- AlPO4 (aluminium phosphate) (I-4), (100) surface, 7.6 Å film: HSE06@PBE theoretical smallest direct gap 5.598 eV
- ordered In0.5Ga0.5P0.5As0.5 (I2_12_12_1), Si replacing As, 1 in 8: PBE substitution energy 1.46 eV
- Sc3GaO6 (R3): PBEsol highest zone-centre vibration of the computed cell 641.9 cm⁻¹, energy of mixing from Sc2O3 and Ga2O3 in the R-3c structure 24.25 meV/atom
- ordered W0.5Mo0.5O3 (P4mm): LDA theoretical gap between filled and empty levels 0.135 eV
- TiMoN2(10-10) slab (P-3m1), 5.0 Å film: PET-MAD-S 1.6 (machine-learned potential) surface energy 1.95 J/m2
- NaCl-type strontium sulfide(110) slab, 8.5 Å film: revPBE+D3(BJ) theoretical smallest direct gap 2.326 eV; vs experiment: bulk SrS (NaCl structure, Fm-3m): smallest direct gap 4.83 eV (2 K, at X)
- HfPtSe2Te2 (P3m1), neutral Hf vacancy, 24-atom cell, from the pure elements: optB88-vdW (remark: doubtful: it includes the strain energy of another functional's geometry) defect formation energy 4.68 eV
- ordered Hg0.5Zn0.5Se(11-20) slab (P3m1), 4.2 Å film: PBE ionization energy 5.82 eV
- Cu3ZrZn2 (P-3m1): PBEsol volume 14.1 Å³/atom
- hcp palladium(0001) slab, 11.4 Å film: PW91 density of states within about 0.2 eV of the Fermi level 2.418 states/eV per atom
- ZnSiN2 (R3m), (11-20) surface, 9.3 Å film: PET-OMAD-S (machine-learned potential) surface energy 1.15 J/m2
- NbW2SiGe5(010) slab (Cm), 4.7 Å film: PBEsol density of states within about 0.2 eV of the Fermi level 0.635 states/eV per atom
- Be3Ni (I4/mmm): r2SCAN theoretical band gap 0.00 eV
- LiSr2CoN2 (P4_2/mnm), neutral Co-site vacancy, 24-atom cell: PBE mean outward shift of the defect site's first shell of neighbours 0.164 Å, largest shift of a host atom 0.164 Å
- GeSi2N4(010) slab (P2_1/m), 6.0 Å film: LDA electron affinity 4.83 eV
- HfGeTi2O8 (P3): r2SCAN lattice constant a 5.922 Å, lattice constant c 9.691 Å
- LiAlSi(001) slab (P4/nmm), 13.2 Å film: rev-vdW-DF2 work function 3.38 eV
- zinc-blende indium phosphide(110) slab, 4.2 Å film: PBEsol+D3 ionization energy 5.40 eV; vs experiment: ionisation energy 5.77 eV (single crystal, (110) face, 1x1 surface)
- TcO2 (technetium dioxide) (P2_1/c), (010) surface, 4.8 Å film: r2SCAN work function 5.42 eV
- MoSeTe (Cm), two-dimensional crystal, 3 layers: LDA (remark: doubtful) electron affinity 4.12 eV
- ZrSnSi2O8 (Immm): PBE mean electron mass 0.34 m_e
- ordered Na0.5Li0.5Cl(11-20) slab (R-3m), 7.5 Å film: r2SCAN theoretical smallest direct gap 5.590 eV
- tiemannite (mercury selenide), (110) surface, 6.5 Å film: rSCAN theoretical band gap 0.95 eV; vs experiment: bulk HgSe (F-43m): band gap 0.0 eV (zero-gap material)
- CoNbO4(001) slab (C2/m), 12.2 Å film: PBEsol work function 5.46 eV